Computed values

crystal  symmetry  case  functional  remark  result  observed
(100) MgSeO₄ surface  No. 82  8.1 Å film  N12-SX  doubtful: it includes the strain energy of another functional's geometry  surface energy 0.4 J/m²  -
brookite TiO2  Pbca  (010) surface, 4.6 Å film  SCAN  -  electron affinity 4.7 eV  TiO2 (phase not stated): electron affinity = 4 eV
In8SeS3  Cm  -  DFT (PBEsol)  -  formation energy -0.3 eV per atom  -
SrTeO₃  No. 14  S_O defect (site 3 of 3), 1 in 24  HSE06 hybrid DFT  -  calculated widest gap near the Fermi level 4.646 eV; calculated gap between filled and empty levels 4.646 eV  -
Ga2TeS  -  neutral S-on-Te antisite in a sheet, 32-atom cell, from the pure elements  r2SCAN meta-GGA  -  formation energy -0.7 eV  -
Nb₁₄PtSn  No. 65  neutral V_Nb defect (site 3 of 6), 32-atom cell  r2SCAN meta-GGA  -  mean outward shift of the defect site's first shell of neighbours -0.014 Å; largest shift of a host atom 0.059 Å  -
Sn5Te6  C2/m  (110) surface, 6.2 Å film  r²SCAN+D3(BJ)-ATM  -  density of states within about 0.2 eV of the Fermi level 0.445 states/eV per atom  -
Sr5Al6  P-6m2  neutral Sr vacancy (5-fold site), 33-atom cell  r²SCAN+SOC  -  density of states within about 0.4 eV of the Fermi level 0.626 states/eV per atom  -
FePdNi₄  No. 12  -  EAM (force field)  -  volume 12 Å³ per atom  -
TlAuI₆  No. 12  -  DFT (PBEsol)  -  electron effective mass 0.23 electron masses  -
MgAg₂TiSe₄  No. 82  -  r2SCAN meta-GGA  -  lowest optical phonon at the zone centre (negative if imaginary) 27.01 cm⁻¹  -
Sb3O4Cl  P2/c  -  r2SCAN meta-GGA  -  calculated widest gap near the Fermi level 3.221 eV; calculated gap between filled and empty levels 3.221 eV  -
(112̄0) BaPdP surface  No. 187  6.2 Å film  DFT (PBEsol)  -  density of states within about 0.2 eV of the Fermi level 0.969 states/eV per atom  -
BaFeCoP2  I-4m2  (100) surface, 5.6 Å film  PET-OMat-S (machine-learned potential)  -  surface energy 1.3 J/m²  -
(101̄0) Hf₂Mn₃Ga surface  No. 194  4.2 Å film  PBEsol+DMFT  -  largest lasting moment of a d shell in the paramagnet 3.507 μB; largest instantaneous moment of a d shell 3.650 μB  -
(110) WIr surface  No. 123  9.7 Å film  r2SCAN meta-GGA  -  work function 4.8 eV  -
(101̄0) Y₃PdZn₃Si₂ surface  No. 189  11.7 Å film  DFT-LDA  -  calculated band gap 0.0 eV  -
CuAu-type NbIr  -  Na_Ir defect, 1 in 16  DFT (PBEsol)  -  substitution energy 3.6 eV  -
ZrTiAs₂  No. 164  -  DFT-LDA  -  density of states within about 0.2 eV of the Fermi level 0.376 states/eV per atom  -
SrRhGa₆  No. 123  -  r2SCAN meta-GGA  -  lattice constant a 4.318 Å; lattice constant c 8.203 Å  -
(100) WSi₂C₃ surface  No. 119  7.8 Å film  r2SCAN meta-GGA  -  calculated band gap 0.0 eV  -
PtCo₄Ni₃  No. 25  -  r²SCAN+rVV10  -  density of states within about 0.4 eV of the Fermi level 0.938 states/eV per atom; spin polarisation near the Fermi level -70.63 %; largest spin moment on one atom 2.037 μB  -
Ga₈Te₃S₅  No. 1  Br_S defect (site 4 of 5), 1 in 10  vdW-DF  doubtful: it includes the strain energy of another functional's geometry  substitution energy 0.6 eV  -
pyrite-type PbO₂  -  -  HSE06 hybrid DFT  -  calculated gap between filled and empty levels 0.100 eV  -
Ti₂Ru₂NiAl  No. 156  neutral V_Ru defect (next to 3 Al, 3 Ni, 3 Ru and 5 Ti), 36-atom cell, from the pure elements  MACE-MPA-0 (machine-learned potential)  -  formation energy 1.7 eV  -
Ti2PtCuAl2  P-6m2  (11-20) surface, 6.5 Å film  HSE06 hybrid DFT  -  calculated band gap 0.0 eV  -
InPd4Bi3  Imm2  -  PET-MAD-S 1.6 (machine-learned potential)  -  formation energy -0.3 eV per atom  -
rhombohedral Bi2Se3  R-3m  S substituting for Se (6-fold site), 1 in 21  r²SCAN+D3(BJ)  -  substitution energy -0.1 eV  -
Al2Ga2NPAs2  C2  -  r2SCAN meta-GGA  -  bulk modulus 98 GPa  -
ZnHgS₂  No. 26  -  r2SCAN meta-GGA  -  volume 23 Å³ per atom  -
PdNi6  R-3m  Co substituting for Ni (site 2 of 3), 16.7% Co  DFT (PBEsol)  -  lattice constant a 2.518 Å; lattice constant c 42.57 Å; mean distance from the doped site to its 12 nearest neighbours 2.476 Å; change in volume per atom 0.030 %  -
Ca₄YIn₅  No. 123  -  r²SCAN+D3(BJ)+SOC  -  density of states within about 0.2 eV of the Fermi level 0.429 states/eV per atom  -